Simulation summary

Ag₆Mg₄SrBa (P6/mmm, #191) by PET-OMAD-S (machine-learned potential) => volume 22.7 Å³ per atom
RbH₂I (Pmmn, #59) by r²SCAN+D3(BJ) (remark: doubtful) => lattice constant c 7.896 Å
GaRhS (Pmn2₁, #31), +1% uniaxial strain along [010] by HSE06 hybrid DFT => computed smallest direct gap 1.062 eV, energy relative to the unstrained cell 0.966 meV/atom, uniaxial stress, positive in tension 1.937 GPa
wurtzite ZnO (P63mc), -2.25% biaxial strain in the (10-10) plane by r2SCAN meta-GGA => lattice constant c 5.094 Å, density 5.835 g/cm³, mean distance to the nearest neighbour 1.958 Å, shortest distance from Zn to its first shell of neighbours 1.958 Å, longest distance from Zn to its first shell of neighbours 1.969 Å, strain normal to the (10-10) plane 2.628 %; vs expt.: unstrained ZnO (P63mc): density = 5.606 g/cm³ (bulk); unstrained ZnO (wurtzite, P63mc): a = 3.249, c = 5.204 Å
Ti2MoAu (P4/mmm) by GGA-PBEsol (remark: without LO-TO splitting) => highest zone-center phonon 310 cm⁻¹
Zr₂Ti (P6/mmm, #191) by HSE06 hybrid DFT => volume 20.7 Å³ per atom
CuAu-ordered GaAlAs2 (P-4m2) by B1WC => computed band gap 1.91 eV
titanite-type CaGe₂O₅ (C2/c, #15), -1% uniaxial strain along [010] by r2SCAN meta-GGA => energy relative to the unstrained cell 0.925 meV/atom, uniaxial stress, positive in tension -2.604 GPa
3R-niobium(IV) sulfide by rVV10 => density of states within about 0.2 eV of the Fermi level 0.995 states/eV per atom, mean Fermi velocity 2.066 10⁵ m/s
SnGe₂STe₂ (P3m1, #156) by GGA-PBEsol => lowest optical phonon at the zone centre (negative if imaginary) 59.73 cm⁻¹
Cu₃RbSe₂ (P3̄m1, #164) by PET-OMAD-S (machine-learned potential) => lowest optical phonon at the zone centre (negative if imaginary) 50.28 cm⁻¹, mean lattice thermal conductivity at 300 K 0.900 W/(m K), lattice thermal conductivity across the c axis at 300 K 1.032 W/(m K), lattice thermal conductivity along the c axis at 300 K 0.635 W/(m K), mean lattice thermal conductivity at 300 K with a single isotope of each element 0.902 W/(m K)
HgCu₂GeS₂Te₂ (C2, #5), +1% biaxial strain in the (010) plane by GGA-PBEsol => lowest optical phonon at the zone centre (negative if imaginary) 40.55 cm⁻¹
BAl₃P₃As (Pm, #6) by r²SCAN+SOC (remark: doubtful) => electron effective mass 0.30 electron masses
SnIn₂CdO₆ (R3, #146) by RS-DDH => computed band gap 3.05 eV
GeSi₂ (P3̄m1, #164), +1% biaxial strain in the (0001) plane by GGA-PBEsol => volume 21.1 Å³ per atom
Al₂PtBa₂ (R3̄m, #166) by optB86b-vdW (remark: doubtful: it includes the strain energy of another functional's geometry) => formation energy -0.58 eV per atom
Al₅NiHf (P4/mmm, #123) by GGA-PBEsol => volume 15.8 Å³ per atom
hcp metallic silver, +2.25% shear strain between [0001] and [11-20] by HSE12s (remark: without LO-TO splitting) => highest zone-center phonon 158 cm⁻¹
Al₄In₃P₄As₃ (R3m, #160) by HSE06 hybrid DFT => computed smallest direct gap 1.701 eV
InAl5Sb6 (C222) by r2SCAN meta-GGA => bulk modulus 54 GPa
B₄PAs₂Sb (R3m, #160) by MS2 => hole mass (harmonic mean over directions) 0.306 m_e
SrSnC (P4/nmm) by HSE06 hybrid DFT => density of states within about 0.2 eV of the Fermi level 0.192 states/eV per atom, shear modulus (Hill average) 36.03 GPa, Young's modulus (Hill average) 86.23 GPa, elastic constant C11 90.67 GPa, elastic constant C12 13.84 GPa, elastic constant C13 24.95 GPa
Al₂Co₂Ge (P3̄m1, #164) by HSE12 => volume 12.9 Å³ per atom
AlCuPdRh (F4̄3m, #216), at 12 GPa by r2SCAN meta-GGA => volume 12.5 Å³ per atom
ordered MoAs₀.₅P₀.₅ (Imm2, #44) by BEEF-vdW => formation energy -0.37 eV per atom
PbGa₂MgN₄ (I4̄2m, #121) by DFT-LDA => volume 12.7 Å³ per atom
SnNi₆As (P4/mmm, #123) by SCAN => density of states within about 0.2 eV of the Fermi level 0.616 states/eV per atom
AgNb₂ (P4/nmm, #129) by r2SCAN meta-GGA => volume 17.8 Å³ per atom
AlGa₃As₂Sb₂ (Cmm2, #35) by GGA-PBEsol (remark: without LO-TO splitting) => highest zone-center phonon 330 cm⁻¹
Al₅RhLa (P4/mmm, #123) by vdW-DF => volume 20.5 Å³ per atom
SnCdPb₃S₅ (R3m, #160), -0.5% uniaxial strain along [0001] by r²SCAN+rVV10 => computed band gap 0.51 eV
AlPS₄ (aluminium thiophosphate) (P222, #16) by rev-vdW-DF2 => lowest optical phonon at the zone centre (negative if imaginary) 36.91 cm⁻¹